compound, space group, case, theory, remark, result
Cr2WMoN4, P-3m1, P3m1 order with 18% unlike pairs, r2SCAN+rVV10, doubtful: it includes the strain energy of another functional's geometry, energy difference ΔE with respect to the P3m1 arrangement having 9% dissimilar-atom pairs 26.41 meV per atom
WSbS3, P3m1, -, DFT (LDA), -, mean density of states in a window of roughly ±0.2 eV centred on EF 0.571 states/eV per atom